Computed values

GGA-PBE run on Zn4CdMgO6 [Cm] finished: mean distance from Mg to its 4 nearest neighbours = 1.987 Å, mean distance from Cd to its 4 nearest neighbours = 2.188 Å
GGA-PBE run on Cd8ZnMgSe10 [Pm] finished: mean distance from Mg to its 4 nearest neighbours = 2.633 Å, mean distance from Zn to its 4 nearest neighbours = 2.548 Å
r²SCAN run on MgNa2SiO4 [Pc] finished: mean distance from Mg to its 4 nearest neighbours = 1.944 Å
GGA-PBEsol run on CdMg2S3 [Cmc21] finished: mean distance from Mg to its 4 nearest neighbours = 2.444 Å
GGA-PBEsol run on ZnMgSi2N4 [Pc] finished: mean distance from Mg to its 4 nearest neighbours = 2.079 Å, mean distance from Zn to its 4 nearest neighbours = 2.046 Å
GGA-PBEsol run on Cd4ZnMgO6 [Cm] finished: mean distance from Mg to its 4 nearest neighbours = 1.969 Å, mean distance from Cd to its 4 nearest neighbours = 2.204 Å
GGA-PBE run on ZnMgCd2S2Se2 [Fmm2] finished: mean distance from Mg to its 4 nearest neighbours = 2.539 Å
GGA-PBE run on Sn2ZnMg3Ge2N8 [P1] finished: mean distance from Mg to its 4 nearest neighbours = 2.116 Å